a freestanding (010)-oriented HfO₂ thin film 4 cation layers thick, cut from the ferroelectric orthorhombic Pca2_1 phase (polar axis c, with 2 H2O taken up on each face per 26 Å² cell) was studied in r2SCAN+rVV10 (remark: the same calculation in HSE06 missed its lab check; sensitive to the arrangement of H; the k-mesh can miss a band edge), where its IE from the bulk valence band edge (two-face mean) equals 7.26 eV. a freestanding (111)-oriented Hf₀.₅Zr₀.₅O₂ thin film 3 cation layers thick, cut from the ferroelectric orthorhombic Pca2_1 phase (polar axis c, Hf and Zr in alternate planes, with 1 × (F⁻ added on the positive face and O replaced by F on the negative face) per 45 Å² cell) was studied in HSE06 on r2SCAN+rVV10 geometries (remark: not checked against measurements; the k-mesh can miss a band edge), where its surface ionization energy at the positive end of the polarization equals 8.13 eV, its ionization potential of the negatively polarized surface equals 7.70 eV, its electron affinity of the positive polar surface equals 2.71 eV, its electron affinity (negative polarization face) equals 2.28 eV and its theoretical energy band gap (counting any surface states) equals 5.4 eV.